Cd2RaSb2 [P-3m1, #164] by r2SCAN+rVV10 => n(Cd 4d) per atom summed over filled states 10, occupied Cd 4d band centre relative to the VBM -8.97 eV, n(Sb 5s) per atom summed over filled states 1.8, occupied Sb 5s band centre relative to the VBM -9.05 eV, n(Sb 5p) per atom summed over filled states 4.7, occupied Sb 5p band centre relative to the VBM -2.09 eV
Ti3Ac2K2O10 [I4/mmm, #139] by DFT-r2SCAN => B_0 115 GPa
TaNi4Ga [C2/m] by DFT-r2SCAN => shear modulus 76.4 GPa, Young modulus 205 GPa, Poisson's ratio ν 0.34, mass density 11.1 g/cm3, B 214 GPa, universal anisotropy index A^U 1.5
Nb2CSeS [P3m1, #156] by r2SCAN+rVV10 => shear modulus 47.9 GPa, Young modulus 118 GPa, Poisson's ratio ν 0.23, mass density 6.14 g/cm3, B 57.8 GPa, universal anisotropy index A^U 5.2